YCu2Al3 (No. 191) by DFT (LDA) → density of states within about 0.4 eV of the Fermi level 0.278 states/eV per atom
rhombohedral LaCuO3, Bi(Cu) defect, 1 out of 8 by DFT-HSE06 (remark: doubtful: the cells may differ in a second way, such as a distortion that only some of them made, so their differences needn't come from the stated change) → density of states within about 0.4 eV of the Fermi level 0.067 states/eV per atom
MgSc2Ni (P4/mmm), Pb substituting for Mg, 1 in 8 by DFT-r2SCAN → density of states within about 0.4 eV of the Fermi level 0.684 states/eV per atom
Ru3IrCo3 (No. 156), Ni(Co) defect (site 1 of 6), 16.7% Ni-doped by DFT-r2SCAN → density of states within about 0.4 eV of the Fermi level 0.929 states/eV per atom, spin polarisation near the Fermi level -12.20 %, net spin moment of the cell 9.257 μB, largest spin moment on one atom 2.051 μB
molybdenum monoarsenide (No. 156) by DFT-PBEsol → density of states within about 0.4 eV of the Fermi level 0.471 states/eV per atom
Hf6GaSb2 (P-62m), As substituting for Sb, 1 in 6 by optB88-vdW → density of states within about 0.4 eV of the Fermi level 0.391 states/eV per atom
MoPtNi2 (No. 62) by DFT-HSE06 → density of states within about 0.4 eV of the Fermi level 0.516 states/eV per atom
MgY3Zn4 (No. 166) by DFT (LDA) → density of states within about 0.4 eV of the Fermi level 0.643 states/eV per atom